Simulation summary

additional C atom in a-WN, averaged over supercells, no ZPE correction by r²SCAN (remark: not checked against measurements; a most stable site has a host atom moved to another place, and a lower one may have been missed; a lower path may have been missed; a cell of the glass isn't fully settled; the settled glass's own saddles weren't calculated, which makes the barrier unsure; an unconverged hop may be higher; for H in metallic glasses such barriers are mostly above the measured ones; a learned potential made the glass) → E_a for diffusion 3.51 eV
additional O atom in a-Mo₂C, in one cell, at the highest saddle of the easiest endless path, with nearby atoms Mo 1.96, Mo 1.99, Mo 2.16, C 2.24, Mo 2.40 Å away, without zero-point energy by PBEsol on rescaled r²SCAN geometries (remark: not checked against measurements; a most stable site has a host atom moved to another place, and a lower one may have been missed; for H in metallic glasses such barriers are mostly above the measured ones; a learned potential made the glass) → E_a for diffusion 2.64 eV